Formula  Symmetry  System  Method  Result
tetragonal TaNb₂As  I4̄, #82  -  PBEsol  formation energy -0.44 eV/atom
Hf2SiGeO8  I-4m2  -  HSE06  electron effective mass 0.56 m_e
Nb2WMo  P4/mmm  (110) surface, 4.5 Å film  r²SCAN  mean distance to the nearest neighbour 2.646 Å; distance between the film's outermost nuclei 2.224 Å; shortest distance between two atoms 2.641 Å
monoclinic ordered Hg₀.₅Zn₀.₅S(010) surface  Cm, #8  5.9-Å-thick slab  HISS  electron affinity 3.86 eV